Simulation summary

TPSS run on ordered Sn0.25Si0.75O2 in P3 (remark: doubtful: it includes the strain energy of another functional's geometry) finished: ΔH_f = -2.5 eV atom⁻¹
r2SCAN meta-GGA run on Co5Pd3 in Pm (remark: doubtful: it includes the strain energy of another functional's geometry) finished: ΔH_f = 0.0 eV atom⁻¹
SevenNet-0 (machine-learned potential) run on Ga2Al3As4Bi in R3m finished: ΔH_f = -0.3 eV atom⁻¹
PET-MAD-S 1.6 (machine-learned potential) run on PtSi4C4Sn in R3m (remark: doubtful: it includes the strain energy of another functional's geometry) finished: ΔH_f = -0.2 eV atom⁻¹
DFT (PBEsol) run on In2AlGaP3As in Amm2 finished: ΔH_f = -0.3 eV atom⁻¹
PBEsol+D3(BJ) run on Mg3Zn3STe5 in P3m1 finished: ΔH_f = -0.6 eV atom⁻¹
AM05 run on BiTaSe4 in Cmmm finished: ΔH_f = -0.3 eV atom⁻¹
DFT-LDA run on Fe5Co3B4 in Cm finished: ΔH_f = -0.4 eV atom⁻¹
PET-MAD-S 1.6 (machine-learned potential) run on Ag2Ga2SeTe3 in Fmm2 finished: ΔH_f = -0.2 eV atom⁻¹
DFT (PBEsol) run on gadolinium oxide (Gd2O3) in P-4m2 finished: ΔH_f = -3.3 eV atom⁻¹; vs experimental value: Gd2O3 (Ia-3): formation enthalpy = -1826.9 kJ/mol (298.15 K)
DFT (PBE) run on Mg7V in Fm-3m (remark: not the ground state) finished: ΔH_f = 0.2 eV atom⁻¹
r2SCAN+rVV10 run on YSi2TaO8 in I-4m2 (remark: doubtful: it includes the strain energy of another functional's geometry) finished: ΔH_f = -3.3 eV atom⁻¹